Simulation summary

formula	case	method	remark	in-plane IR intensity per cell (x + y) [km/mol]
α-quartz SiO2(0001) with 9.7 geminal silanols per nm²	band of the Si-O stretch of OH bonded to Si (mixed with the motion of the slab's own bonds; the higher in wavenumber of 2 such; one mode per cell) at the reacting site after the step O-H* + SiMe3(NMe2) → O-SiMe3* + HNMe2, 1.4 nm² cell	DFT-PBEsol	not checked against measurements; the product may have lower forms; rough, from few k-points	57